Sc3ZrC3O (Pmmm) was studied in anisotropic Eliashberg theory in r2SCAN, where its anisotropic Eliashberg Tc with the r2SCAN functional (incl. SOC correction, if any) equals 0.6 K.
Within linear response in r2SCAN, CrRu5B12 (P-6m2) (spin-orbit: if heavy) is found to have a λ of 0.27.
Within r2SCAN+DMFT at 600 K with no U on the anions and a fixed double counting, Zn3Mn3GeReN8 (R3m) (double counting: fixed, bands: r2scan, kelvin: 600, wavelength: 5000) is found to have an energy gap of the paramagnetic phase in the DMFT optical-response calculation of 0.0 eV, a 5000 nm optical reflectivity within DMFT of 52 %, an α(5000 nm) from DMFT of 7.4 per μm, a DMFT optical spectral weight below 0.5 eV relative to band theory of 25 %, an α_sol (flat surface, DMFT) of 69 % and a visible light transmittance of a 10 nm metal film (DMFT) of 53 %.
Within DFT (r2SCAN), a (10-10) slab of SrHg3Ti4O12 (R-3) is found to have an E_surf of 1.05 J/m².
Within Boltzmann equation in r2SCAN, KLuMg4S6 (R-3m) (temperature: 300) is found to have a directionally averaged lattice thermal conductivity κ_L at room temperature from the r2SCAN phonon BTE of 8.19 W/m·K, a smallest principal value of the lattice thermal conductivity tensor at room temperature calculated with the r²SCAN functional of 2.13 W/m·K, a r2SCAN anisotropy ratio (max/min) of the lattice thermal conductivity κ_L at room temperature of 5.3, a mean relative phonon linewidth at room temperature (r2SCAN) of 1.0 % and a coherence fraction κ_C/(κ_P + κ_C) at room temperature from r2SCAN BTE calculations of 1.68 %.
MgZn2N2 (I-4m2) was studied in hybrid DFT (HSE06), where its theoretical bandgap equals 1.91 eV.
Within r2SCAN+rVV10, PHF4 (Fmm2) is found to have a density of 2.50 g cm⁻³, a decomposition energy (negative if stable) of 29 meV atom⁻¹ and a cohesive energy of the solid of 3.85 eV atom⁻¹.
CuTeSeBr (P21/c) was studied in hybrid DFT (HSE06), where its theoretical bandgap equals 1.81 eV.
Co2AlGe (Fm-3m) was studied in DFT (r2SCAN), where its modulus of rigidity (G) equals 96 GPa and its Young's modulus (Y) equals 247 GPa.
Ir7PtBi6Sb3S7 (R3) was studied in r2SCAN+rVV10, where its modulus of rigidity (G) equals 80 GPa and its Young's modulus (Y) equals 201 GPa.
Sr2AlTaN4 (I-4) was studied in hybrid DFT (HSE06), where its E_f equals -1.18 eV atom⁻¹.
Measurements on Ga0.5In0.5P (alloy, F-43m) find a band gap of 1.85 eV (direct). chalcopyrite InGaP2 was studied in an optimally tuned hybrid with spin-orbit coupling, where its theoretical bandgap equals 1.96 eV.
Within hybrid DFT (HSE06), WMoTe2S2 (Pmc21) is found to have a theoretical min. direct gap of 1.66 eV.
MgGa2As2Se4 (R-3m) was studied in r2SCAN+rVV10, where its magnetic moment equals 0.00 Bohr magnetons per atom.
Mg(OH)Br (P63mc) was studied in r2SCAN+rVV10, where its modulus of rigidity (G) equals 27 GPa and its Young's modulus (Y) equals 68 GPa.
A (11-20) slab of WTc3 (P63/mmc) was studied in DFT (r2SCAN), where its E_surf equals 2.59 J/m².
3R-CuInO2 was studied in AMSET without the carriers' screening of phonons (r2SCAN's bands fitted to HSE06's, with spin-orbit coupling), where its polar optical phonon (POP) fraction of intrinsic hole scattering at 600 K equals 95 %, its AMSET peak σS² along the most favorable axis divided by σS² along the least favorable axis at equal p-type doping and 600 K equals 10.1, its p-type PF_max (AMSET, best axis, 600 K) equals 15.4 μW/(cm K²), its p-type conductivity at p = 10¹⁹ cm⁻³ and 600 K (AMSET) equals 3 S/cm and its μ_h (p = 10¹⁹ cm⁻³, 600 K, AMSET) equals 2 cm²/Vs.
Within r2SCAN+DMFT at 600 K with no U on the anions, paramagnetic, at long wavelengths, TiTaO4 (I41md) (double counting: following, bands: r2scan, kelvin: 600, wavelength: 633) is found to have a static electronic refractive index (DFT+DMFT) of 2.41.
Within Boltzmann equation in PET-MAD, on a structure that the potential relaxed and DFT didn't, Cs3GaOS2 (P21/c) (temperature: 300) is found to have a mean lattice thermal conductivity κ_L at room temperature (BTE, machine learning potential) of 0.42 W/m·K, a maximum directional lattice thermal conductivity κ_lat at room temperature (BTE with MLIP force constants) of 0.47 W/m·K, a lattice contribution to the thermal conductivity at room temperature, minimized over direction (Boltzmann equation, ML interatomic potential) of 0.38 W/m·K, a highest-to-lowest directional ratio of lattice thermal conductivity κ_l at room temperature obtained by solving the BTE with a machine learning potential (MLP) of 1.24, an isotopically pure mean κ_L at room temperature (MLIP, BTE) of 0.42 W/m·K and a mean relative phonon linewidth at room temperature (BTE, machine-learning potential) of 6.06 %.
Li2MgSi4Se2S2 (P-3m1) was studied in r2SCAN+rVV10, where its incompressibility equals 62 GPa.
Within DFT (r2SCAN), a (01-15) slab of Na2LiTaNb2O6 (R3m) (remark: may be polar) is found to have an E_surf of 1.76 J/m².
Within hybrid DFT (HSE06), pyrite-type MgSe2 is found to have a theoretical bandgap of 2.64 eV.
Within DFT (r2SCAN), LiFeSi2 (Fm-3m) is found to have a modulus of rigidity (G) of 82 GPa and a Young's modulus (Y) of 210 GPa.
Nowotny–Juza LiZnP (temperature: 300) was studied in hybrid DFT (HSE06), where its lattice thermal conductivity along the c axis at room temperature (BTE, HSE06) equals 9.18 W/m·K.
Ba2CuWO6 (I4/mmm) was studied in r2SCAN+U with independent particles and r2SCAN+U's gap, where absorption reaches 1 per μm (remark: by direct transitions alone, 0.15 eV above the indirect gap), where its photon energy at α = 1 × 10⁴ cm⁻¹ equals 2.21 eV.
Within vdW-DF3-opt2, PaTe3 (P21/m) is found to have a magnetic moment of 0.00 Bohr magnetons per atom.
Tc3N2 (R-3m) was studied in DFT (r2SCAN), where its density equals 10.17 g cm⁻³, its decomposition energy (negative if stable) equals 58 meV atom⁻¹, its cohesive energy of the solid equals 5.80 eV atom⁻¹ and its electronic density of states at the Fermi level N(E_F) equals 0.49 per eV per atom.
The (01-1) surface of Mg2AlF7 (P-1) was studied in DFT (r2SCAN), where its E_surf equals 0.61 J/m².
Within r2SCAN+rVV10, a (130) slab of Cd2GaSbS2 (Cmc21) is found to have an E_surf of 0.51 J/m².
Within DFT (r2SCAN), a (11-1) slab of FeWO4 (P2/c) is found to have an IP of 5.17 eV.
Within DFT (r2SCAN), 2H-Au is found to have an E_f of 0.00 eV atom⁻¹.
FeNi3B2 (Fmm2) was studied in r2SCAN, harmonic, where its lowest zone-center optical phonon frequency from r2SCAN (imaginary modes shown as negative) equals 120 cm⁻¹, its r2SCAN wavenumber of the highest optical mode at Γ excluding the non-analytical term equals 503 cm⁻¹, its ω_min at cell-doubling q-points (r2SCAN, negative if imaginary) equals 113 cm⁻¹, its r2SCAN most negative phonon frequency (0 if no imaginary modes) equals 0 cm⁻¹, its highest lattice vibrational frequency from the r2SCAN meta-GGA equals 542 cm⁻¹ and its average phonon frequency (r2SCAN) equals 292 cm⁻¹.